{"compound": "ZnSn₃O₄", "space_group": "Amm2", "method": "SevenNet-0+D3(BJ) (machine-learned potential)", "remark": "doubtful: it relaxed to a cell whose proportions differ from the given one's by over 8%", "average volume per atom [A^3/atom]": 16.3}